Q: What does HSE06 give for S on N's site next to Zr on Al's site in wurtzite AlN [P63mc] (charge 0, spin 1, about C3v symmetry, nucleus: N with 4 Al at 1.92 to 1.96 Å and 1 Zr at 2.46 Å, 2.46 Å from the atom with the most spin)?
A: The p-projected spin magnetization within the atom's PAW sphere is 0.012 electrons.